Simulation summary

Formula & Case & Method & Remark & Solute segregation energy at the fracture surface, lowest-energy site of both surfaces, relative to a substitutional site in bulk Ir (negative means attraction to the surface) [eV] \\
\hline
sigma-5 (210)[001] symmetric tilt grain boundary in fcc Ir with Ta impurity & one segregated atom for every 0.83 nm² of boundary & r2SCAN & not checked against measurements; the fracture surfaces are metastable & -0.31 \\